{"compound": "barium niobium oxide BaNb4O11", "space_group": "P6_322", "method": "r²SCAN", "first-neighbor distance r(Nb–O) [Å]": 1.96, "first-neighbor distance r(Ba–O) [Å]": 2.61}
{"compound": "sodium copper phosphide Na2CuP", "space_group": "Cmcm", "method": "r²SCAN", "first-neighbor distance r(Cu–P) [Å]": 2.22, "first-neighbor distance r(Na–P) [Å]": 2.94}
{"compound": "scandium titanium nitride Sc2TiN3", "space_group": "I4/mmm", "method": "r²SCAN", "first-neighbor distance r(Ti–N) [Å]": 2.12, "first-neighbor distance r(Sc–N) [Å]": 2.17}
{"compound": "tavorite-type lithium cobalt fluorosulfate", "method": "r²SCAN+U", "first-neighbor distance r(S–O) [Å]": 1.47, "first-neighbor distance r(Li–F) [Å]": 1.82, "first-neighbor distance r(Co–F) [Å]": 1.99}
{"compound": "PrAsO4 (praseodymium orthoarsenate)", "space_group": "I4_1/a", "method": "r²SCAN", "first-neighbor distance r(As–O) [Å]": 1.70, "first-neighbor distance r(Pr–O) [Å]": 2.47}
{"compound": "Bi3Ru3O11", "space_group": "Pn-3", "method": "r²SCAN", "first-neighbor distance r(Ru–O) [Å]": 1.96, "first-neighbor distance r(Bi–O) [Å]": 2.24}
{"compound": "Li6TeO6 (lithium orthotellurate)", "space_group": "R-3", "method": "r²SCAN", "first-neighbor distance r(Te–O) [Å]": 1.93, "first-neighbor distance r(Li–O) [Å]": 1.94}
{"compound": "MgVF4", "space_group": "Cmmm", "method": "r²SCAN+U", "first-neighbor distance r(Mg–F) [Å]": 1.97, "first-neighbor distance r(V–F) [Å]": 2.08}